| crystal | symmetry | case | method | remark | substitution energy [eV] |
|---|---|---|---|---|---|
| In$_2$Al$_5$P$_3$As$_4$ | #160 | Sn$_{P}$ center (next to 4 Al), on 1 of 9 sublattice sites | PET-OMat-S+D3(BJ) (machine-learned potential) | - | 2.34 |
| A-La$_2$O$_3$ | - | Cd$_{La}$ center, on 1 of 18 sublattice sites | PBEsol | - | 7.83 |
| Mg$_3$Pt$_{12}$Ag | #123 | In$_{Mg}$ center (site 1 of 2), on 1 of 6 sublattice sites | PBEsol | - | 0.85 |
| Ca4MgIn3 | R-3m | Ag substituting for Mg, 1 in 4 | MS-B86bl | doubtful: it includes the strain energy of another functional's geometry | -0.25 |
| NiAu$_7$ | #225 | In$_{Au}$ center (next to 10 Au and 2 Ni), on 1 of 28 sublattice sites | r²SCAN | - | -0.69 |
| TaMo3 | P4/nmm | Zr substituting for Ta, 1 in 8 | r²SCAN | - | 0.47 |
| MgCu2SiS4 | Pmn21 | Pb substituting for Si, 1 in 4 | MACE-MPA-0 (machine-learned potential) | - | 2.11 |
| molybdenite (MoS$_2$) | #194 | Pt$_{Mo}$ center, on 1 of 8 sublattice sites | PET-OMat-S (machine-learned potential) | doubtful: it includes the strain energy of another functional's geometry | 4.11 |